First-principles data

formula & space group & case & method & remark & result \\
\hline
Mn$_{4}$ZnO$_{8}$ & C2/m & - & PBE & - & a 10.01 angstrom; b 5.856 angstrom; cell length c 6.044 angstrom; density 4.642 g/cm³; mean nearest-neighbour (NN) spacing 1.947 angstrom; conventional unit cell angle β 123.5 degrees \\
Pb2HfTiO6 & Pmm2 & - & PBE & doubtful: it includes the strain energy of another functional's geometry & formation energy -2.37 eV per atom \\
Pt3Zn3AlSn & Amm2 & - & PBE & - & a 4.225 angstrom; b 7.321 angstrom; cell length c 8.269 angstrom; density 12.04 g/cm³; mean nearest-neighbour (NN) spacing 2.621 angstrom \\
TaCr$_{2}$ & P6$_{3}$/mmc & 5 GPa & PBEsol & - & D(E) averaged from about 0.4 eV below to about 0.4 eV above E$_{F}$ 0.938 states/eV per atom \\
Pb$_{3}$ZrTi$_{2}$O$_{9}$ & Pmm2 & biaxially strained by +2% in the (100) plane, cell otherwise fixed & PET-MAD-S 1.6 (machine-learned potential) & - & energy difference ΔE with respect to the unstrained lattice 7.145 meV per atom; half-trace of the in-plane stress tensor (compression negative) 3.937 GPa \\
Ga2InN2As & P3m1 & at 6 GPa & PBE & - & D(E) averaged from about 0.2 eV below to about 0.2 eV above E$_{F}$ 0.172 states/eV per atom \\
GaInBN$_{3}$ & Amm2 & - & LDA & doubtful: it includes the strain energy of another functional's geometry & formation energy -0.23 eV per atom \\
InAlSeTe & P3m1 & - & rev-vdW-DF2 & - & conduction-band effective mass 0.11 m₀ \\
InLiSe & C2/m & - & PBEsol & - & V/N 25.9 Å³/atom \\
beta-NaFeO2-type magnesium silicon nitride & - & biaxially strained by +1.2% in the (010) plane & PET-OMat-S (machine-learned potential) & - & V/N 11.0 Å³/atom \\
SnGe$_{2}$SiO$_{8}$ & Cmm2 & - & PBE & - & largest O–ligand distance in the first coordination shell 2.286 angstrom \\
TiCl3 & - & sheet & PBE & - & work function φ 5.17 eV \\